[LDA] Al₃Co₄Si in R3: D(E) averaged from about 0.2 eV below to about 0.2 eV above EF = 0.824 states/eV per atom
[r2SCAN] Sn₂Cd₂Sr₃ in Immm: D(E) averaged from about 0.2 eV below to about 0.2 eV above EF = 0.454 states/eV per atom
[AM05] W3Ni in Pm-3n, on the lattice of Cr3Ni: D(E) averaged from about 0.2 eV below to about 0.2 eV above EF = 0.655 states/eV per atom, maximum local spin moment = 0.000 Bohr magnetons
[PBEsol] InAl2P2Bi in Imm2: D(E) averaged from about 0.2 eV below to about 0.2 eV above EF = 0.044 states/eV per atom
[r2SCAN] FeB in P6̄m2, uniaxial strain ∥ [11̄00]: +1.5%: D(E) averaged from about 0.2 eV below to about 0.2 eV above EF = 0.415 states/eV per atom, Fermi velocity averaged over the Fermi surface = 3.860 10⁵ m/s, strain energy per atom = 2.222 meV/atom, uniaxial stress (+ tensile, − compressive) = 5.877 GPa
[PBEsol] CuAg₉ in P4/m: D(E) averaged from about 0.2 eV below to about 0.2 eV above EF = 0.261 states/eV per atom
[rev-vdW-DF2] Sn₂NbS₃Se₃ in R3, under an applied pressure of 6 GPa (remark: doubtful: the average over energy may be far from the value at the Fermi level itself, and can even change the other way): D(E) averaged from about 0.2 eV below to about 0.2 eV above EF = 0.259 states/eV per atom
[r2SCAN] Ni₅IrWTa in Amm2: D(E) averaged from about 0.2 eV below to about 0.2 eV above EF = 0.632 states/eV per atom
[PBEsol] Pd₂AsTe in P6̄m2: D(E) averaged from about 0.2 eV below to about 0.2 eV above EF = 0.533 states/eV per atom, Fermi velocity averaged over the Fermi surface = 5.865 10⁵ m/s, G_VRH = 22.48 GPa, VRH Young's modulus = 63.70 GPa, elastic stiffness c11 = 155.9 GPa, elastic stiffness c12 = 123.0 GPa
[rMS-RPBEl] cubic VSrO₃ in Pm3̄m: D(E) averaged from about 0.2 eV below to about 0.2 eV above EF = 0.344 states/eV per atom
[r²SCAN+rVV10] MnHfSb in P4/nmm, in the TiMnSb lattice: D(E) averaged from about 0.2 eV below to about 0.2 eV above EF = 0.535 states/eV per atom
[BLYP] SnAg₈ in I4/mmm (remark: doubtful): D(E) averaged from about 0.2 eV below to about 0.2 eV above EF = 0.229 states/eV per atom